Formula  Space group  Case  Method  Remark  Result
Si2Ti  Fddd, orthorhombic  freestanding 1.24-nm-thick (111)-oriented thin film, a < b < c, 20 atomic layers thick, both surfaces Si-terminated, cut 0.28 Å above the next Si plane, T = 300 K, transport along [1-10]  RPBE on rescaled r2SCAN geometries  not checked against measurements; partly reconstructed from the ideal cut  ballistic-limit G/W (chemical potential shift Δμ = -0.2 eV) 7.67 G₀/nm; ballistic-limit G/W (chemical potential shift Δμ = -0.1 eV) 7.60 G₀/nm; ballistic-limit G/W (chemical potential shift Δμ = +0.1 eV) 6.08 G₀/nm; ballistic-limit G/W (chemical potential shift Δμ = +0.2 eV) 5.33 G₀/nm
AlNi  Pm-3m, cubic  freestanding 1.29-nm-thick (100)-oriented thin film, 9 atomic layers, Al-terminated on both sides, ordered Cl adlayer of 6.1 atoms/nm² on the top surface, T = 300 K, transport along [010]  RPBE on rescaled r2SCAN geometries  not checked against measurements  ballistic-limit G/W (chemical potential shift Δμ = -0.2 eV) 14.4 G₀/nm; ballistic-limit G/W (chemical potential shift Δμ = -0.1 eV) 14.2 G₀/nm; ballistic-limit G/W (chemical potential shift Δμ = +0.1 eV) 15.0 G₀/nm; ballistic-limit G/W (chemical potential shift Δμ = +0.2 eV) 14.1 G₀/nm
Ir  Fm-3m  free-standing 1.33 nm thick (111) film, 6 atomic layers, 300 K, current along [10-1]  r2SCAN  not checked against measurements  conductance per unit width in the ballistic limit 30.9 G₀/nm; area-specific ballistic conductance G_bal/A 1.80 ×10¹⁵ S/m²; per-area ballistic conductance ratio (G/A)/(G/A)_bulk 0.895; conductivity relative to bulk at the same constant relaxation time 0.690
ZrN  Fm-3m  free-standing 0.65 nm thick (110) film, 4 atomic layers, 300 K, current along [1-10]  PBEsol + non-self-consistent spin-orbit coupling on rescaled r2SCAN geometries  not checked against measurements; functionals differ widely on its moments  conductance per unit width in the ballistic limit 6.30 G₀/nm; area-specific ballistic conductance G_bal/A 0.759 ×10¹⁵ S/m²; per-area ballistic conductance ratio (G/A)/(G/A)_bulk 0.665; conductivity relative to bulk at the same constant relaxation time 0.404
TaAs  I41md  free-standing 0.59 nm thick (001) film, 4 atomic layers, unlike faces with the top one Ta-terminated, 300 K, current along the more conductive in-plane <100> axis  r2SCAN  not checked against measurements; magnetic here, unlike the bulk, perhaps spuriously  conductance per unit width in the ballistic limit 4.46 G₀/nm; area-specific ballistic conductance G_bal/A 0.590 ×10¹⁵ S/m²; per-area ballistic conductance ratio (G/A)/(G/A)_bulk 14.5; conductivity relative to bulk at the same constant relaxation time 10.5; majority-spin fraction of the ballistic conductance 62 %
Al2Cu  I4/mcm, tetragonal  freestanding 3.96-nm-thick (110)-oriented thin film, 37 atomic layers, symmetric Al termination, as-cut d_12 = 1.35 Å to the subsurface Al layer, T = 300 K, I ∥ [001]  r2SCAN  not checked against measurements  conductance per unit width in the ballistic limit 42.2 G₀/nm; area-specific ballistic conductance G_bal/A 0.827 ×10¹⁵ S/m²; per-area ballistic conductance ratio (G/A)/(G/A)_bulk 0.742; conductivity relative to bulk at the same constant relaxation time 0.628
NTa  P-6m2, hexagonal  freestanding 1.01-nm-thick (0001)-oriented thin film, 7 atomic layers, Ta-terminated on both sides, T = 300 K, transport along [11-20]  PBEsol + non-self-consistent spin-orbit coupling on rescaled r2SCAN geometries  not checked against measurements; functionals differ widely on its moments  ballistic-limit G/W (chemical potential shift Δμ = -0.2 eV) 10.0 G₀/nm; ballistic-limit G/W (chemical potential shift Δμ = -0.1 eV) 9.21 G₀/nm; ballistic-limit G/W (chemical potential shift Δμ = +0.1 eV) 6.96 G₀/nm; ballistic-limit G/W (chemical potential shift Δμ = +0.2 eV) 5.70 G₀/nm
Co  Fm-3m, cubic  freestanding 1.2-nm-thick (111)-oriented thin film, 6-layer slab at 300 K, current in the [1-21] direction  RPBE on rescaled PBEsol geometries  not checked against measurements  conductance per unit width in the ballistic limit 17.0 G₀/nm; area-specific ballistic conductance G_bal/A 1.07 ×10¹⁵ S/m²; per-area ballistic conductance ratio (G/A)/(G/A)_bulk 0.673; conductivity relative to bulk at the same constant relaxation time 0.826; majority-spin fraction of the ballistic conductance 45 %
CoSi2  Fm-3m, cubic  freestanding 0.71-nm-thick (100)-oriented thin film, 5 atomic layers, Si-terminated on both sides, T = 300 K, transport along [011]  r2SCAN  not checked against measurements  ballistic-limit G/W (chemical potential shift Δμ = -0.2 eV) 7.11 G₀/nm; ballistic-limit G/W (chemical potential shift Δμ = -0.1 eV) 6.78 G₀/nm; ballistic-limit G/W (chemical potential shift Δμ = +0.1 eV) 7.26 G₀/nm; ballistic-limit G/W (chemical potential shift Δμ = +0.2 eV) 6.99 G₀/nm
W  Im-3m, cubic  freestanding 1.35-nm-thick (110)-oriented thin film, 6-layer slab at 300 K, current in the [1-1-1] direction  PBEsol + non-self-consistent spin-orbit coupling on rescaled r2SCAN geometries  not checked against measurements  ballistic-limit G/W (chemical potential shift Δμ = -0.2 eV) 18.0 G₀/nm; ballistic-limit G/W (chemical potential shift Δμ = -0.1 eV) 18.0 G₀/nm; ballistic-limit G/W (chemical potential shift Δμ = +0.1 eV) 19.5 G₀/nm; ballistic-limit G/W (chemical potential shift Δμ = +0.2 eV) 20.9 G₀/nm
Au  Fm-3m, cubic  freestanding 3.1-nm-thick (111)-oriented thin film, 13-layer slab at 300 K, current in the [10-1] direction  PBEsol + non-self-consistent spin-orbit coupling on rescaled r2SCAN geometries  not checked against measurements  ballistic-limit G/W (chemical potential shift Δμ = -0.2 eV) 35.1 G₀/nm; ballistic-limit G/W (chemical potential shift Δμ = -0.1 eV) 35.9 G₀/nm; ballistic-limit G/W (chemical potential shift Δμ = +0.1 eV) 36.4 G₀/nm; ballistic-limit G/W (chemical potential shift Δμ = +0.2 eV) 36.7 G₀/nm
Mo  Im-3m, cubic  freestanding 1.37-nm-thick (111)-oriented thin film, 15-layer slab at 300 K, current in the [1-21] direction  RPBE on rescaled r2SCAN geometries  not checked against measurements  ballistic-limit G/W (chemical potential shift Δμ = -0.2 eV) 10.7 G₀/nm; ballistic-limit G/W (chemical potential shift Δμ = -0.1 eV) 9.67 G₀/nm; ballistic-limit G/W (chemical potential shift Δμ = +0.1 eV) 7.80 G₀/nm; ballistic-limit G/W (chemical potential shift Δμ = +0.2 eV) 7.65 G₀/nm